## C15 Ni₂Y, r2SCAN structure
DFT (PBEsol) results
ρ₀λ product (constant mean free path approximation): 22.2 ×10⁻¹⁶ Ω m²

## pair of neutral He and Ne atoms in vacuum, lowest electronic state found, relative to the separate atoms
scalar-relativistic LDA results
remark: the same calculation in r2SCAN missed its lab check on noble gases' repulsion below 80 eV
energy relative to the separated atoms at R = 0.6 Å: 42.35 eV
energy relative to the separated atoms at R = 0.7 Å: 30.11 eV
energy relative to the separated atoms at R = 0.8 Å: 21.16 eV
energy relative to the separated atoms at R = 0.9 Å: 14.44 eV
energy relative to the separated atoms at R = 1 Å: 9.617 eV
energy relative to the separated atoms at R = 1.1 Å: 6.292 eV

## reaction MoH₂* + H* → MoH* + H₂* on the Mo(321) surface
harmonic transition-state theory on RPBE//rev-vdW-DF2 results
remark: only an estimate, as no saddle converged
log10 of the forward reaction rate per site in s⁻¹ at unit coverages and 200 °C: 2.2
log10 of the forward reaction rate per site in s⁻¹ at unit coverages and 300 °C: 4.3
log10 of the forward reaction rate per site in s⁻¹ at unit coverages and 400 °C: 5.9
log10 of the backward rate constant in site⁻¹ s⁻¹ at 300 °C and unit coverages: 12.1

## α-cristobalite SiO2(101) with 4.9 Si-CH3 per nm², etch step (*O)3Si(CH3) + HCl(g) → (*O)3SiCl + CH4(g) (HCl replacing CH3), 1.63 nm² cell
transition-state theory on RPBE//r2SCAN+rVV10 results
remark: r2SCAN+rVV10 missed its lab check on barriers
decadic logarithm of the barrier-crossing frequency per vacant site in s⁻¹ from the gas at 1 Torr and 25 °C: -34.9
decadic logarithm of the barrier-crossing frequency per vacant site in s⁻¹ from the gas at 1 Torr and 250 °C: -18.8
decadic logarithm of the barrier-crossing frequency per vacant site in s⁻¹ from the gas at 1 Torr and 600 °C: -10.1

## amorphous InGaZnO4 of low density (5.53 g/cm³), Ga atom (bonded to 4 O; 3.90 Å from the defect) at an O vacancy holding one H (charge -1; as H on metal; the missing O was bonded to 2 In and 1 Zn; nearest metals Zn at 1.7 Å, In at 1.7 Å, In at 2.3 Å, Zn at 3.2 Å and In at 3.3 Å)
r2SCAN meta-GGA results
remark: not checked against measurements; a learned potential made the glass; metals trap two of the electrons, and in HSE06 such forms are almost never as stable as charge +1; without the cell's charged background, about 0.2 eV higher per unit of positive charge; with the core hole its sign may differ
initial-state gallium 1s core-electron binding energy minus its mean value in the film without defects: -0.15 eV
initial-state contribution to the Ga 1s binding energy shift, referenced to the same atom with no defect present: -0.03 eV

## diamond cubic silicon in Fd-3m, complex of substitutional B and substitutional S (B(Si)–S(Si)), charge 0, spin 1/2, about C3v symmetry, nucleus: Si with 4 Si at 2.35 to 2.36 Å, 3.41 Å from the atom with the most spin, mean of 3 alike
DD-PBE0 on HSE06 geometries results
remark: probably depends on the cell's size; the isotropic part lacks core polarization
²⁹Si Fermi contact term: -30.1 MHz
²⁹Si anisotropic hyperfine parameter b (with A∥ = a + 2b): -1.58 MHz

## Si₀.₅Ge₀.₅(100)-(2×1), one Cl per dimer atom, with 1.6 Cl per nm² then replaced by F, removal of one surface atom as SiF(g), 1.23 nm² cell
rev-vdW-DF2//r2SCAN+rVV10 results
remark: not checked against measurements; an upper bound; one random arrangement of the alloy
energy cost of removal at the easiest site found, with any ligands abstracted from the surface: 4.88 eV

## amorphous Si3N4 with 4.3 NH2 and 4.3 NH per nm², reaction N-H* + Ru(C6H6)(chd) → N-Ru(C6H6)(chd·H)* (Ru(C6H6)(chd) = (benzene)(1,3-cyclohexadiene)ruthenium), 1.16 nm² cell, gas at 10 Pa
transition-state theory on r2SCAN+rVV10 results
remark: this method missed its lab check on sticking probabilities; a lower path may exist; its edge-sharing tetrahedra may be unusually reactive; one patch of a glass that a learned potential made; other bonds change too; the slab has a lower form
activation energy of the reaction from the adsorbed state, from the local Arrhenius slope at 250 °C: 1.73 eV
log10 of the forward prefactor in s⁻¹ at 250 °C, with the adsorbed state as the initial state: 13.3
log k (base 10, k in s⁻¹) for the surface reaction from the adsorbed state at 250 °C: -3.4
log10 of the reverse rate constant in s⁻¹ at 250 °C: 6.5
log10 of the forward turnover frequency in s⁻¹ at 250 °C, neglecting the reverse reaction: -9.5